Simulation summary

Compound; Case; Functional; Remark; Result
AlN; calcium incorporated on the aluminum sublattice paired with a nitrogen vacancy, charge 0, atom: N with 3 Al at 1.83 to 1.84 Å and 1 Ca at 2.20 Å, 2.2 Å from the defect; DFT (r2SCAN); the vacancy's electrons may be shared out unevenly; "net Bader charge on N in the ground state -2.30 e; change in N Bader charge relative to the perfect crystal 0.10 e"
bare Ge(100) in the p(2×2) buckled-dimer reconstruction; "N atom (bonded to 2 C and Hf; one of 2 alike) of intact adsorbed Hf(NMe2)4, adsorption density 0.78 nm⁻²"; r²SCAN on r²SCAN+rVV10 geometries; -; "N Bader charge (ground state) -1.26 e; Bader charge on core-ionised N, counting the hole's positive charge -1.19 e; extra electrons in the adsorbate's Bader volumes with the core hole relative to the ground state (overestimate of charge transfer) 0.30"
monoclinic HfO2 with a fluorinated (001) face carrying bridging fluorine at an areal density of 7.6 nm⁻²; N atom (bonded to 2 C and Hf) of intact adsorbed HfCp(NMe2)3, adsorption density 0.95 nm⁻²; r²SCAN on r²SCAN+rVV10 geometries; "one of several forms of this termination; the surface is metastable, as it has a lower form"; "N Bader charge (ground state) -1.23 e; Bader charge on core-ionised N, counting the hole's positive charge -1.17 e; extra electrons in the adsorbate's Bader volumes with the core hole relative to the ground state (overestimate of charge transfer) 0.17"
monoclinic ZrO2(-111) hydroxylated to 4.5 bridged OH groups/nm²; N atom (bonded to 2 C and Si) of intact adsorbed SiH(NMe2)3, adsorption density 0.75 nm⁻²; r²SCAN on r²SCAN+rVV10 geometries; a bond of the surface opens; "N Bader charge (ground state) -1.56 e; Bader charge on core-ionised N, counting the hole's positive charge -1.34 e; extra electrons in the adsorbate's Bader volumes with the core hole relative to the ground state (overestimate of charge transfer) 0.12"
clean, distorted cubic TaN(100) surface; "surface N atom (bonded to 4 Ta, and to Si of the adsorbate; 0.4 Å above the adsorbate-free surface's top heavy atom) beside intact adsorbed SiH2I2, adsorption density 0.65 nm⁻²"; r²SCAN on r²SCAN+rVV10 geometries; "the thin slab distorts; the surface is metastable, as it has a lower form; at best metastable, as a reacted form is lower"; "N Bader charge (ground state) -1.93 e; Bader charge on core-ionised N, counting the hole's positive charge -1.58 e"
non-crystalline SiO2 carrying 4.1 fluorine atoms per nm² of surface; "N atom (bonded to 2 C and Hf; N-C 1.45 to 1.46 Å, N-Hf 2.09 Å) of intact adsorbed HfCp(NMe2)3, adsorption density 0.69 nm⁻²"; r²SCAN on r²SCAN+rVV10 geometries; "one small patch, and a learned potential made the glass; the surface is metastable, as it has a lower form"; "N Bader charge (ground state) -1.27 e; Bader charge on core-ionised N, counting the hole's positive charge -1.20 e; extra electrons in the adsorbate's Bader volumes with the core hole relative to the ground state (overestimate of charge transfer) 0.09"
clean GaN(10-10); "surface N atom (bonded to 3 Ga, and to Zr of the adsorbate; 0.1 Å below the adsorbate-free surface's top heavy atom; one of 2 alike) beside intact adsorbed ZrCl4, adsorption density 1.01 nm⁻²"; r²SCAN on r²SCAN+rVV10 geometries; -; "N Bader charge (ground state) -1.58 e; Bader charge on core-ionised N, counting the hole's positive charge -1.34 e"
bare β-Si3N4(0001); "surface N atom (bonded to 2 Si, and to Hf of the adsorbate; 0.2 Å below the adsorbate-free surface's top heavy atom; one of 3 alike) beside intact adsorbed Hf(NEtMe)4, coverage 0.67 per nm²"; r²SCAN on r²SCAN+rVV10 geometries; "the surface is metastable, as it has a lower form; partly dissociated, with a bond stretched by over 18%"; "N Bader charge (ground state) -2.16 e; Bader charge on core-ionised N, counting the hole's positive charge -1.64 e; highest minus lowest initial-state N 1s core-level shift (CLS) among like atoms 0.27 eV"